MgZnSn2As4 (Ama2) by r2SCAN => mass density 4.904 g/cc, average nearest-neighbour interatomic distance 2.509 Å, lattice parameter along the a axis 8.422 Å, length of lattice vector b 8.420 Å, c-axis lattice parameter 11.97 Å
HfVSi4C6 (Cm) by r2SCAN => mean V-site bond distance (CN = 4) 2.009 Å